Compound & Space group & System & Method & Calculated minimum vertical band gap [eV] \\
\hline
LaYO3 & P-3m1, No. 164 & +2% uniaxial strain parallel to [0001] & mBEEF & 4.730 \\